Si(110) covered with hydrogen except at the reacting site, band of the Si-H stretch of SiH bonded to three Si (2 modes per cell) at the reacting site after the step Cl* + H* → HCl(g) (at two bonded surface atoms (Si-Cl and Si-H)), 1.3 nm² cell
functional: PBEsol
remark: the product may have lower forms
⟨d⟩ of the stretching bonds: 1.509 Å

amorphous SiO$_{2}$ surface carrying 4.1 × 10¹⁴ OH/cm², band of the C-C stretch of CH3 bonded to C (mixed with the wag of CH2 bonded to C and Si; one mode per cell) at the reacting site after the step O-H* + Si(nPr)(OMe)3 → O-Si(nPr)(OMe)2* + MeOH, 1.5 nm² cell
functional: r²SCAN+rVV10
remark: one small patch, and a learned potential made the glass; the product may have lower forms
⟨d⟩ of the stretching bonds: 1.523 Å
bond-parallel Cartesian force constant k$_{∥}$ between the two bonded atoms: 18.5 eV/Å²
band composition (share of the assigned motion): 55 %